Relaxed structures from a DFT study of the gas-phase oxidative addition Rh(EtCp)(CO) + H2S → RhH(EtCp)(SH)(CO)

They can include metastable forms and fragments. Learned potentials proposed many of the starting structures.

A free molecule (8 C, 11 H, 1 O, 1 Rh and 1 S atoms, singlet), relaxed in ωB97X-D3(BJ):
22
pbc="F F F"
Rh -0.44 1.278 -0.142
C 1.988 -1.671 -0.556
H 2.473 -1.753 0.43
H 2.452 -2.421 -1.215
H 2.207 -0.673 -0.967
C 0.481 -1.891 -0.468
H 0.042 -1.853 -1.477
H 0.267 -2.896 -0.062
C -0.236 -0.879 0.381
C 0.298 -0.104 1.452
H 1.337 -0.097 1.775
C -0.741 0.717 1.983
H -0.649 1.411 2.817
C -1.958 0.386 1.283
H -2.938 0.829 1.464
C -1.651 -0.582 0.305
H -2.342 -1.016 -0.416
C -0.977 3.033 -0.465
O -1.282 4.106 -0.689
H 0.962 1.895 -0.32
S -0.299 0.974 -2.452
H 1.005 1.207 -2.66

The reactants' complex (8 C, 11 H, 1 O, 1 Rh and 1 S atoms, singlet), relaxed in ωB97X-D3(BJ):
22
pbc="F F F"
Rh 0.311 0.221 -1.149
C -2.109 -0.267 1.746
H -2.486 -0.066 0.732
H -2.045 -1.36 1.869
H -2.851 0.105 2.469
C -0.753 0.4 1.969
H -0.408 0.195 2.999
H -0.855 1.495 1.894
C 0.331 -0.044 1.02
C 0.509 -1.368 0.479
H -0.175 -2.207 0.588
C 1.699 -1.35 -0.282
H 2.102 -2.183 -0.859
C 2.339 -0.063 -0.114
H 3.292 0.232 -0.552
C 1.521 0.725 0.713
H 1.715 1.745 1.043
C -1.223 1.168 -1.474
O -2.184 1.76 -1.711
S 0.815 0.043 -3.375
H 0.711 1.25 -3.961
H -0.254 -0.43 -4.044
